| Compound | Symmetry | Functional | Remark | Formation enthalpy [eV atom⁻¹] |
|---|---|---|---|---|
| Cu2GaBTe2Se2 | C2 | r2SCAN meta-GGA | - | -0.21 |
| TiSiTa2C4 | P2/m, no. 10 | r2SCAN meta-GGA | - | -0.36 |
| CaAg2Se2 | P-3m1 | RPA@r2SCAN | - | -0.97 |
| Mn4HgSTe4 | R3m, no. 160 | MACE-MPA-0 (machine-learned potential) | not the ground state | -0.19 |
| V7Ge | Pm-3, no. 200 | r2SCAN meta-GGA | - | -0.21 |
| MgTa2O5 | Cmcm, no. 63 | DFT-LDA | doubtful: it includes the strain energy of another functional's geometry | -2.81 |
| AgIn2BiS2 | I-4m2, no. 119 | DFT (PBEsol) | - | -0.17 |
| BaAg2Al | R-3m | DFT (PBEsol) | - | -0.25 |